Computed values

[r²SCAN+rVV10] ZnC2N2S2 in C2/m, no. 12: bulk modulus = 25 GPa
[PBEsol] CoCu5 in P4/mmm, no. 123: bulk modulus = 178 GPa
[SevenNet-l3i5 (machine-learned potential)] TaCoGe in P6_3mc, no. 186: bulk modulus = 190 GPa
[PBEsol] Ga4NPSbAs in I-4, no. 82: bulk modulus = 85 GPa